DFT results

Within r2SCAN+rVV10, trigonal V2AcCs3S8 (P-3m1) is found to have an average electron effective mass of 1.80 m₀.

tetragonal In2AuNb (P4/mmm) was studied in r2SCAN meta-GGA, where its unscreened free-carrier plasma energy ħω_p equals 4.20 eV, its lowest plasmon energy equals 13.40 eV, its absorptance averaged over the solar spectrum in the opaque limit equals 52 %, its luminous transmittance of a 10 nm thick film equals 25 %, its spectral width of the indefinite-permittivity range equals 0.00 eV and its mean imaginary part of the interband dielectric function from 800 to 2500 nm equals 14.

Within r2SCAN+rVV10, monoclinic CeNa2GeTe4 (P2/m) is found to have a Bader volume averaged over Na sites of 10.2 Å³, a Bader volume averaged over Ce sites of 21.2 Å³, a Bader volume averaged over Ge sites of 20.4 Å³ and a Bader volume averaged over Te sites of 46.0 Å³.

orthorhombic Al2Ca2SrGe2 (Immm) was studied in r2SCAN meta-GGA, where its unscreened plasma frequency equals 2.58 eV, its Fermi-surface rms average of v_F equals 5.22 ×10⁵ m/s, its bulk resistivity × electron mean free path equals 39.0 ×10⁻¹⁶ Ω m², its min. plasma freq. equals 0.91 eV, its plasma frequency along the direction where it is highest equals 3.25 eV and its product of resistivity and electron mean free path along the most favourable axis equals 23.0 ×10⁻¹⁶ Ω m².